Calculations on a Ga atom (neighbours O at 1.86, 1.88 and 1.90 Å; nearest metal Ga at 3.11 Å; 1.95 Å from the defect) with the most spin in its sphere at an O vacancy (charge +1; the missing O was bonded to 3 Ga; nearest metals Ga at 1.8 Å, Ga at 2.0 Å, Ga at 2.5 Å, In at 3.4 Å and Ga at 3.9 Å) in indium gallium oxide (amorphous, 1 In per 1 Ga) with LAK on r2SCAN geometries (remark: not checked against measurements; a learned potential made the glass; it may ionize in a larger cell; the isotropic part lacks core polarization; this form is never the stable one in HSE06) yield an isotropic ⁶⁹Ga hyperfine coupling of 3179 MHz, a principal ⁶⁹Ga hyperfine value (smallest in size) of 3108 MHz, a principal ⁶⁹Ga hyperfine value (middle in size) of 3109 MHz and a principal ⁶⁹Ga hyperfine value (largest in size) of 3319 MHz. With LAK on r2SCAN geometries, we obtain for a Ga atom (neighbours O at 1.83, 1.83, 1.90 and 1.90 Å; nearest metal Zn at 3.07 Å; 7.18 Å from the defect) at an O vacancy holding one H (charge 0; as H on metal; the missing O was bonded to 1 Ga and 3 Zn; nearest metals Zn at 2.0 Å, Zn at 2.0 Å, Ga at 2.0 Å, Zn at 2.1 Å and Zn at 3.6 Å) in gallium zinc oxide (amorphous, 1 Ga per 1 Zn) (remark: not checked against measurements; a learned potential made the glass; the isotropic part lacks core polarization; this form is never the stable one in HSE06) an isotropic ⁶⁹Ga hyperfine coupling of 88.0 MHz, a principal ⁶⁹Ga hyperfine value (smallest in size) of 83.0 MHz, a principal ⁶⁹Ga hyperfine value (middle in size) of 84.0 MHz and a principal ⁶⁹Ga hyperfine value (largest in size) of 96.0 MHz. With LAK on r2SCAN geometries, we obtain for a Ga atom (neighbours O at 1.82, 1.83 and 1.87 Å; nearest metal Ga at 2.95 Å; 1.88 Å from the defect) at an O vacancy (charge +1; the missing O was bonded to 3 Ga; nearest metals Ga at 1.7 Å, Ga at 1.9 Å, Ga at 2.6 Å, Ga at 3.4 Å and Zn at 3.4 Å) in amorphous In-Ga-Zn oxide (In:Ga:Zn = 1:2:1) (remark: not checked against measurements; a learned potential made the glass; the isotropic part lacks core polarization; this form is never the stable one in HSE06) an isotropic ⁶⁹Ga hyperfine coupling of 988 MHz, a principal ⁶⁹Ga hyperfine value (smallest in size) of 932 MHz, a principal ⁶⁹Ga hyperfine value (middle in size) of 934 MHz and a principal ⁶⁹Ga hyperfine value (largest in size) of 1097 MHz. Calculations on a Ga atom (neighbours O at 1.86, 1.87, 1.88, 1.94 and 2.35 Å; nearest metal Ga at 3.10 Å; 2.8 Å from the defect) at interstitial H (charge 0; as H on metal; nearest metals Ga at 2.0 Å, Ga at 2.7 Å, Ga at 2.8 Å, Ga at 3.0 Å and Ga at 3.1 Å) in indium gallium oxide (amorphous, 1 In per 2 Ga) with r2SCAN meta-GGA (remark: a learned potential made the glass; this method's Ga and In couplings were 30 to 70% too small in two measured radicals; the isotropic part lacks core polarization; this form is never the stable one in HSE06) yield an isotropic ⁶⁹Ga hyperfine coupling of -18.3 MHz, a principal ⁶⁹Ga hyperfine value (smallest in size) of -17.1 MHz, a principal ⁶⁹Ga hyperfine value (middle in size) of -18.9 MHz and a principal ⁶⁹Ga hyperfine value (largest in size) of -18.9 MHz.